Calculated properties

zirconium(IV) iodide (C2/c) by r²SCAN and r²SCAN+rVV10 → highest LO frequency of the IR-active modes 243 cm⁻¹
Ag2MgP2S6 (C2/c) by r²SCAN → highest LO frequency of the IR-active modes 582 cm⁻¹
Sr3P6O6N8 (P-3) by r²SCAN → highest LO frequency of the IR-active modes 1273 cm⁻¹
Mg2In3CrS8 (R-3m) by r²SCAN and HSE06 → highest LO frequency of the IR-active modes 396 cm⁻¹
La2NiSnO6 (P21/c) by r²SCAN+U and HSE06 → highest LO frequency of the IR-active modes 642 cm⁻¹
AgPdRhO4 (Imma) by r²SCAN → highest LO frequency of the IR-active modes 609 cm⁻¹
Sr2BiNiO6 (I4/m) by PBEsol+U → highest LO frequency of the IR-active modes 617 cm⁻¹
CaFeOSe (Cmc21) by r²SCAN and HSE06 → highest LO frequency of the IR-active modes 626 cm⁻¹
W2MoTe6 (P-6m2) by r²SCAN and r²SCAN+rVV10 → highest LO frequency of the IR-active modes 293 cm⁻¹
CaMg14ZnO16 (P4/mmm) by r²SCAN → highest LO frequency of the IR-active modes 730 cm⁻¹
Na3Nd(BO3)2 (P21/c) by r²SCAN → highest LO frequency of the IR-active modes 1399 cm⁻¹
ErFeO3 (Pnma) by r²SCAN+U and HSE06 → highest LO frequency of the IR-active modes 675 cm⁻¹
V2O5 (C2/m) by r²SCAN → highest LO frequency of the IR-active modes 1108 cm⁻¹
Bi3O4Br (Pnna) by r²SCAN → highest LO frequency of the IR-active modes 630 cm⁻¹
ZnInAlTe2Se2 (P1) by r²SCAN and r²SCAN+rVV10 → highest LO frequency of the IR-active modes 367 cm⁻¹
Nd(ClO4)3 (P63/m) by r²SCAN → highest LO frequency of the IR-active modes 1297 cm⁻¹